1. CeEuNi2Sn4 intermetallic (space group Amm2, #38), 119Sn nuclear gamma resonance (NGR) spectrum: r2SCAN meta-GGA site-averaged isomer shift δIS (CaSnO3 or SnO2 reference) 1.81 mm/s
2. YPtSn3 intermetallic (space group Cmmm, #65), 119Sn nuclear gamma resonance (NGR) spectrum: r2SCAN meta-GGA site-averaged isomer shift δIS (CaSnO3 or SnO2 reference) 1.83 mm/s
3. V12AlSn3 (space group Pmmm), 119Sn Mössbauer spectrum: r2SCAN meta-GGA site-averaged isomer shift δIS (CaSnO3 or SnO2 reference) 1.46 mm/s
4. Sr2CaSn8 intermetallic (space group C2/m, #12), 119Sn nuclear gamma resonance (NGR) spectrum: r2SCAN meta-GGA site-averaged isomer shift δIS (CaSnO3 or SnO2 reference) 2.39 mm/s